{"formula": "rutile germanium dioxide", "sg": "P4₂/mnm", "case": "Taᵢ", "xc": "HSE", "remark": "a lower state may be missing; spin-orbit coupling matters here, and is left out; less sure for a partly filled d or f shell; an unsure finite-size correction; the host's gap may be too narrow; this method missed its lab check", "(5+/3+) charge transition level above the VBM [eV]": 2.12, "(5+/3+) charge transition level below the CBM [eV]": 1.68}
{"formula": "Co_2 on H-terminated Si(100)-(2×1), one H per dimer atom", "case": "lowest-energy configuration found, surface reaction allowed", "xc": "r2SCAN+rVV10", "remark": "this method missed its lab check; an atom lies within the surface; it reacts with the surface, and a lower structure may well be missing", "energy gain per atom on clustering of isolated adatoms (positive if clustering is favorable) [eV]": 0.04, "E_b/n relative to isolated gas-phase atoms (positive = bound) [eV]": 3.53}
{"formula": "transition state in the aqueous cleavage of the Si-H bond of Si(SiH3)3-H (a cluster model of silicon) by acid hydrolysis with H3O⁺", "case": "3 further explicit waters, etchant at 1 mol/L, direct path with no adduct; at this point: Si-O forms, Si-H breaks and 3 H transfers", "xc": "ωB97M-V/SMD//B3LYP-D4", "bond order (Wiberg) of the Si–H linkage to the departing fragment": 0.35, "net atomic charge of the silicon centre from intrinsic atomic orbitals [e]": 0.24, "charge of the departing H atom in the intrinsic atomic orbital basis [e]": -0.21, "Wiberg bond order (WBO) of the forming silicon–oxygen bond": 0.34}
{"formula": "the gas-phase dissociative electron attachment e⁻ + InCl2(OSiMe3) → InCl2 + OSiMe3⁻", "xc": "ωB97M-V//ωB97X-D3(BJ)", "remark": "not checked against measurements", "thermochemical threshold at 0 K [eV]": 0.80}
{"formula": "transition state of the gas-phase reaction Ru(chd)(CO)2 + Si(OH)3(Si(OH)3) → Ru(Si(OH)3)2(chd)(CO)2", "case": "singlet path; second reactant: a molecular model of an oxygen vacancy, which is an Si-Si bond; surface modeled: silica; chd: 1,3-cyclohexadiene", "xc": "ωB97X-D3(BJ)", "imag. freq. (abs. value) [1/cm]": 72, "net Hirshfeld charge on the first reactant moiety [e]": 0.03}
{"formula": "B-tantalum pentoxide", "case": "Se_O, occupying 8f with 2 Ta neighbours averaging 1.92 Å, pure elements as chemical-potential references", "xc": "HSE", "remark": "an unsure finite-size correction; not checked against measurements", "E_f(q = +6, E_F = E_VBM) [eV]": -9.18}
{"formula": "4H-silicon carbide", "case": "Mg_Si–Va_C complex, 4H polytype, charge -1, spin 1/2, on the hexagonal site of C and the quasi-cubic site of Si, about Cs symmetry, nucleus: Si with 4 C at 1.88 to 1.89 Å, 3.01 Å from the atom with the most spin", "xc": "PBEsol on HSE06 geometries", "remark": "the isotropic part lacks core polarization", "A_iso(²⁹Si) [MHz]": -26.4, "axial component b of the ²⁹Si hyperfine tensor (A∥ = a + 2b) [MHz]": -2.31}
{"formula": "TiN(001)/a-ZrO₂/TiN(001) (+5.2 O/nm²)", "case": "Zr atom (bonded to 5 O at 1.94 to 2.32 Å; 3.4 Å into the amorphous ZrO2 from the electrode's outer plane) in a stack", "xc": "r2SCAN ΔSCF", "remark": "atoms' shifts narrowly missed their lab check; one small model of the interface; a final state screened by an electron from the metal, up to 1 eV under the poorly screened one; the shift's zero is unsure by a few tenths of an eV", "Zr 3d core-level shift with respect to the mean binding energy in a-ZrO₂ 3–5.5 Å from the metal [eV]": -0.06}
{"formula": "OH-terminated amorphous InGaZnO₄ (6.9 OH nm⁻²)", "case": "surface In atom (bonded to 4 O, and to 2 F of the adsorbate; 1.3 Å below the adsorbate-free surface's top heavy atom) beside reacted MoF6 (turned into F6MoO (with O from the slab, on In and Zn)), areal coverage of 0.86 per square nanometer", "xc": "PBEsol ΔSCF on r2SCAN+rVV10 geometries", "remark": "its lab check passed, but had no case like this; one small patch, and a learned potential made the glass; the surface is metastable, as it has a lower form; other products may be lower", "In 3d5/2 core-level shift with respect to the substrate line [eV]": 0.84}
{"formula": "HCl-adsorbed β-Ga₂O₃(010) (rearranged, initially clean, 7.3 molecules/nm²)", "case": "removal of one surface atom as H2O(g), 1.37 nm² slab cell", "xc": "HSE06//r2SCAN+rVV10", "remark": "not checked against measurements; a rebuilt layer, which a real surface needn't reach; an upper bound", "minimum removal energy over the sites sampled, any ligands coming from the surface [eV]": 1.07}
{"formula": "adsorbed CH₃OH on the Si-terminated (011) facet of PtSi (axes chosen so that b < a < c)", "xc": "rev-vdW-DF2", "adsorption-induced change in zero-point energy [eV]": 0.06, "q_ads (Bader) [e]": -0.04, "adsorption-induced work function shift Δφ for a surface area of 1.58 nm² per adsorbate [eV]": -0.71, "maximum harmonic vibrational wavenumber of the adsorbate [1/cm]": 3429}
{"formula": "the aqueous cleavage of the Ge-Si bond of Ge(SiH3)2(OH)-SiH3 (a cluster model of SiGe) by water", "case": "3 further explicit waters, in pure water, direct path with no adduct", "xc": "LC-ωPBE-D3(BJ)/SMD//B3LYP-D4", "remark": "this method missed its lab check; the change with temperature is unreliable; ωB97M-V's barriers for Ge and SiGe are far above those from measured etch rates", "log10 of the Eyring rate constant per bond (s⁻¹) in pure water at 80 °C": -14.3, "log10 of the Eyring rate constant per bond (s⁻¹) in pure water at 160 °C": -10.7}
{"formula": "amorphous In-Ga-Zn oxide (In:Ga:Zn = 1:3:6)", "case": "O atom (neighbours Zn at 1.97 Å (which has 4 O), Zn at 2.00 Å (4 O), In at 2.03 Å (5 O); 2.81 Å from the defect) at an O vacancy (charge 0; the missing O was bonded to 1 In, 2 Ga and 1 Zn; nearest metals Ga at 1.6 Å, Ga at 1.7 Å, Zn at 1.8 Å, In at 2.8 Å and Ga at 3.2 Å)", "xc": "LAK with a full core hole on r2SCAN geometries", "remark": "such values missed their lab check; a learned potential made the glass", "defect-induced shift of the same atom's O K-edge onset [eV]": -0.42, "ΔE_centroid (O K-edge XAS, relative to the same atom without the defect) [eV]": -0.22}
{"formula": "α-Al2O3", "sg": "R-3c", "case": "Ge on Al's site, charge -2, spin 1/2, about C3 symmetry, nucleus: O with 3 Al at 1.80 to 1.88 Å and 1 Ge at 2.05 Å, 2.05 Å from the atom with the most spin, mean of 3 alike", "xc": "HSE", "remark": "this charge is never the stable one", "¹⁷O principal hyperfine coupling constant (smallest in magnitude) [MHz]": 1.92, "¹⁷O principal hyperfine coupling constant (middle by magnitude) [MHz]": 11.4, "principal component of A(¹⁷O) with the largest absolute value [MHz]": 13.5, "core-polarisation term of the isotropic ¹⁷O HFCC [MHz]": 1.49}
{"formula": "TaN(001)/a-Al₂O₃/TaN(001) (+4.8 O/nm²)", "case": "Al atom (bonded to 6 O at 1.88 to 2.05 Å; 3.9 Å into the amorphous Al2O3 from the electrode's outer plane) in a stack", "xc": "r²SCAN", "remark": "one small model of the interface; the stack has a lower, rebuilt form", "ground-state net Bader charge on the aluminum atom [e]": 2.60, "core-hole-induced increase in on-site electron occupation for bands within about 1 eV of E_F": 0.00}
{"formula": "amorphous SiO₂ surface with an OH density of 4.1 nm⁻²", "case": "bis(cyclopentadienyl)ruthenium adsorbed on a full inhibitor layer of acetic acid (bound by AcOH + OH* → C2H3O2* + H2O; 3.4 per nm²), in-plane cell area 1.45 nm²", "xc": "r2SCAN+rVV10", "remark": "not checked against measurements; one patch of a glass that a learned potential made; the slab has a lower form", "energy change on adsorption of the intact molecule (negative if bound) [eV]": -0.68}
{"formula": "La₂InGe₂", "sg": "P4/mbm", "case": "cell and coordinates from the r²SCAN meta-GGA", "xc": "r2SCAN with spin–orbit coupling", "ρ₀λ product along a (constant mean free path approximation) [×10⁻¹⁶ Ω m²]": 34.7, "c-axis ρ₀λ figure of merit in the constant-mean-free-path approximation [×10⁻¹⁶ Ω m²]": 14.6, "ρλ product (constant mean free path, from the direction-averaged conductivity) [×10⁻¹⁶ Ω m²]": 23.8}
{"formula": "gas-phase dissociation SnMe2(NH2)2 → SnMe(NH2)2 + CH3", "xc": "ωB97M-V//ωB97X-D3(BJ)", "remark": "not checked against measurements", "BDE(0 K) [eV]": 2.86}
{"formula": "reaction Nb(CH3)3Cl2(g) + 3/2 Si2H6(g) → NbSi2(s) + SiCl2(g) + 3 H2(g) + 3 CH4(g)", "xc": "ωB97M-V with measured sublimation enthalpies and rev-vdW-DF2's formation energy of the solid", "remark": "this method missed its lab check", "ΔH(298 K) of reaction [eV]": -4.35}
{"formula": "Cu₂O(100) with 5.6 bridging OH/nm² (model of native copper oxide)", "case": "bis(ethylcyclopentadienyl)ruthenium adsorbed on a full inhibitor layer of butanethiol (bound by BuSH + OH* → C4H9S* + H2O; 5.6 per nm²), less one molecule per cell,, in-plane cell area 1.43 nm²", "xc": "r2SCAN+rVV10", "shortest H···H distance between the molecule and an inhibitor [Å]": 2.22, "precursor Ru height above the top non-hydrogen atom of the undisturbed layer [Å]": 1.4, "q_Bader of the adsorbed molecule [e]": 0.01}
{"formula": "gas-phase reaction Mo(NtBu)2(OtBu)2 → Mo(NtBu)2(OH)(OtBu) + Me2C=CH2", "xc": "ωB97M(2)//PBE0-D3(BJ)", "remark": "not checked against measurements", "enthalpy of reaction at 298 K [kJ/mol]": 80.2}
{"formula": "GaN (gallium nitride)", "case": "Ge_Ga–O_N complex, charge 0, Cs symmetry, local vibrational mode: the only one, in a phonon gap", "xc": "RPBE at r2SCAN's lattice", "remark": "its lab check passed, but had no case like this", "wave number within the harmonic approximation [1/cm]": 345}
{"formula": "unimolecular gas-phase decomposition of Ru(CO)₂(PH₃) to Ru(CO)₂ + PH₃", "xc": "PBE0-D3(BJ)//ωB97X-D3(BJ)", "remark": "not checked against measurements", "BDE(0 K) [eV]": 1.46}
{"formula": "fcc Rh Σ11 (113)[11̄0] symmetric tilt grain boundary containing F solute", "case": "segregation site: most open Rh, boundary area per solute atom = 0.84 nm²", "xc": "r²SCAN", "remark": "this method missed its lab check", "energy change on moving the solute from a substitutional site in bulk Rh to the segregation site [eV]": -0.52}